tetragonal EuCsBrCl2 [P4/mbm] by r2SCAN+rVV10 -> Cs 5p electron count per atom (filled states) 6.0, band center ε_5p − E_VBM of occupied Cs states -10.29 eV, Eu 5d electron count per atom (filled states) 1.0, band center ε_5d − E_VBM of occupied Eu states -5.49 eV, Eu 4f electron count per atom (filled states) 7.0, band center ε_4f − E_VBM of occupied Eu states -0.14 eV